- a-InGaZnO4 at a low density of 4.75 g/cm³, O atom (bonded to 3 In; 3.41 Å from the defect) at an O vacancy (charge +2; the missing O was bonded to 1 In, 1 Ga and 1 Zn; nearest metals Ga at 2.1 Å, In at 2.5 Å, Zn at 2.5 Å, In at 3.3 Å and Ga at 3.4 Å): DFT-r2SCAN (remark: not checked against measurements; a learned potential made the glass; without the cell's charged background, about 0.2 eV higher per unit of positive charge; with the core hole its sign may differ) initial-state O 1s binding-energy shift (relative to its element's mean in the defect-free film) 0.69 eV, initial-state O 1s binding-energy shift (relative to the same atom without the defect) 0.42 eV